Calculated properties

lithium gold hafnium telluride (LiAuHfTe3) [P2_1/m]
functional: r2SCAN
formation enthalpy: -0.73 eV/atom